Calculated properties

Within r2SCAN on HSE06 geometries, Si_Hf-Si_Hf in monoclinic HfO₂ (space group P2₁/c) (q = +1, S = 1/2, approximately C1 symmetry) is found to have a net spin on all the Hf atoms of -0.02 electrons, a net spin on all the O atoms of 1.02 electrons and a net spin on all the Si atoms of -0.01 electrons. N_O-Si_Hf in ordered Hf₀.₅Zr₀.₅O₂ (space group Pc) (polar orthorhombic polymorph, (001) planes occupied alternately by hafnium and zirconium, net charge +2, electron spin 1/2, at the oxygen position averaging 2.19 Å from 2 Hf and 2 Zr, symmetry close to C1) was studied in DD-PBE0 on HSE06 geometries, where its net spin on all the Hf atoms equals 0.00 electrons, its net spin on all the N atoms equals 0.68 electrons, its net spin on all the O atoms equals 0.32 electrons, its net spin on all the Si atoms equals 0.00 electrons and its net spin on all the Zr atoms equals 0.00 electrons.